First-principles data

- tetragonal BaCN2: HSEsol magnetic moment per atom 0.0 μB/atom
- CsK7Si8 (P4122): r²SCAN+rVV10 magnetic moment per atom 0.0 μB/atom
- TlCu4S3 (P4/mmm): r²SCAN magnetic moment per atom 0.0 μB/atom
- L12 ScPt3 (Pm-3m): revTPSS magnetic moment per atom 0.0 μB/atom
- Ca1 F1 S2 Sb1 (P4/nmm): vdW-DF3-opt2 magnetic moment per atom 0.0 μB/atom
- Cu2 Ni3 (R-3m): r²SCAN (remark: the magnetic order is undecided) magnetic moment per atom 0.0 μB/atom
- Hf1 O20 Ta7 (P1): r²SCAN (remark: the magnetic order is undecided) magnetic moment per atom 0.0 μB/atom
- Cs2Li7Sb3 (R3m): r²SCAN+rVV10 magnetic moment per atom 0.0 μB/atom
- Co1 Fe1 N8 V6 (P3m1): r²SCAN (remark: the magnetic order is undecided) magnetic moment per atom 0.2 μB/atom
- Ag1 B1 O4 Si1 (R3c): HSE magnetic moment per atom 0.0 μB/atom
- B2 La1 O6 Sc1 (P21): r²SCAN magnetic moment per atom 0.0 μB/atom
- Mg14NiSn16SiP32 (P1): r²SCANh magnetic moment per atom 0.0 μB/atom